Task: estimate the r2SCAN result for hexagonal Hf3CuAl3Si2 (P-62m).
Answer: Re ε_r at 633 nm wavelength 5.8 and imaginary part of the dielectric function at 633 nm 25

Task: estimate the r2SCAN+rVV10 result for hexagonal U3ScSb5 (P6_3/mcm).
Answer: Re ε_r at 633 nm wavelength 7.8 and imaginary part of the dielectric function at 633 nm 22

Q: What does r2SCAN+rVV10 give for monoclinic Y4InAsTe2 (P2/m)?
A: The Re ε_r at 633 nm wavelength is 4.5 and the imaginary part of the dielectric function at 633 nm is 8.6.

Task: estimate the r2SCAN result for ScTaRu (Cmcm).
Answer: Re ε_r at 633 nm wavelength 8.9 and imaginary part of the dielectric function at 633 nm 32

Task: estimate the r2SCAN result for tetragonal FePd6Ag (P4/mmm).
Answer: Re ε_r at 633 nm wavelength -13 and imaginary part of the dielectric function at 633 nm 24

Q: What does r2SCAN give for ScTaPt6 (P4/mmm)?
A: The Re ε_r at 633 nm wavelength is 23 and the imaginary part of the dielectric function at 633 nm is 34.

Task: estimate the r2SCAN+rVV10 result for Ba2Au3InSb4 (P-4m2).
Answer: Re ε_r at 633 nm wavelength 2.9 and imaginary part of the dielectric function at 633 nm 15

Q: What does r2SCAN give for tetragonal Au5SnSi (P4/mmm)?
A: The Re ε_r at 633 nm wavelength is -16 and the imaginary part of the dielectric function at 633 nm is 23.

Q: What does r2SCAN give for tetragonal LaScMgGe2 (I-4m2)?
A: The Re ε_r at 633 nm wavelength is 2.9 and the imaginary part of the dielectric function at 633 nm is 18.

Q: What does r2SCAN give for Pt3Sn2 (Cmcm)?
A: The Re ε_r at 633 nm wavelength is -1.1 and the imaginary part of the dielectric function at 633 nm is 17.

Q: What does r2SCAN give for orthorhombic Y2Pt2Ga (Immm)?
A: The Re ε_r at 633 nm wavelength is -3.0 and the imaginary part of the dielectric function at 633 nm is 14.

Task: estimate the r2SCAN+rVV10 result for tetragonal SrCuSb (I4_1md).
Answer: Re ε_r at 633 nm wavelength 10 and imaginary part of the dielectric function at 633 nm 20